DFT results

crystal; symmetry; system; theory; volume [A^3/atom]
trigonal BaAgAlF6; P312; pressurized to 6 GPa; r2SCAN; 14.7
Sn3Si2; R-3m; at 2 GPa; PET-MAD-S 1.6 (machine-learned potential); 27.8